Calculated properties

LDA predicts that the (11-20) facet of trigonal HfNbN2 (space group #164) (d_slab = 7.5 Å) has a density of states within about 0.2 eV of the Fermi level of 0.692 states/eV per atom.